DFT results

Calculations on a freestanding sheet of BN (boron nitride) with SCAN yield an ionization potential of 6.05 eV.
With PBE+D3(BJ), we obtain for a freestanding sheet of In2S3 (indium(III) sulfide) (R-3m) (3L) an electron affinity of 5.89 eV.